Computed values

Compound  Symmetry  Method  Remark  Result
Cs3VTe2S2  Fmm2  r²SCAN+rVV10  -  density 3.91 g/cm³; energy above competing phases 87 meV/atom; cohesive energy 3.48 eV/atom
CsTmS2  P63/mmc  HSE06  4f levels left out  calculated least direct gap 3.76 eV